According to HSE, trigonal YSc4InN6 (P-3m1) has a theoretical minimum vertical band gap of 2.288 eV.
At the AM05 level, Ba4As2BrI (R-3m) shows a theoretical minimum vertical band gap of 1.246 eV.
At the WC level, orthorhombic ScAsO4 (Cmmm) shows a theoretical minimum vertical band gap of 0.852 eV.
According to HSE, trigonal Sc3YAl2N6 (P-3m1) has a theoretical minimum vertical band gap of 2.166 eV.
According to r²SCAN+D4, trigonal RbCaSbI6 (P312) (+1.5% biaxial strain parallel to (0001)) has a theoretical minimum vertical band gap of 2.747 eV.
At the HSE level, Cs4TlBr5 (I4) (+1% biaxial strain in the (001) plane) shows a theoretical minimum vertical band gap of 4.886 eV.
At the GGA-PBEsol level, trigonal ordered Mg0.375Zn0.625O (P3m1) shows a theoretical minimum vertical band gap of 1.268 eV.
At the HSE level, trigonal In3GaAl2P6 (P3m1) shows a theoretical minimum vertical band gap of 1.722 eV.
At the HSE level, AgAl2S3I (Cm) shows a theoretical minimum vertical band gap of 2.915 eV.
According to DD-RSH-CAM, tetragonal ordered Cs0.5K0.5NaTe (P4mm) has a theoretical minimum vertical band gap of 3.547 eV.
At the HSE06+D3(BJ) level, rhombohedral InNH2 (R3m) shows a theoretical minimum vertical band gap of 3.263 eV.
According to evGW0@r²SCAN, WTeO6 (R-3) has a theoretical minimum vertical band gap of 4.207 eV.